Simulation summary

When Mo substituting for Ti in cubic SrTiO3 (space group Pm-3m) (1 in 8) is calculated with r²SCAN, the lattice parameter along the a axis is 3.917 Å, the ⟨dNN⟩ (dopant site, 6-fold coordination) is 1.962 Å and the ΔV/V (per-atom volumes) is 0.744 %.
We ran r²SCAN on Ge₆HfN₆Sc₁₇ (space group Amm2, No. 38) and found that its lattice parameter along the a axis is 8.667 Å, its unit cell dimension b is 10.11 Å and its c-axis lattice parameter is 11.43 Å.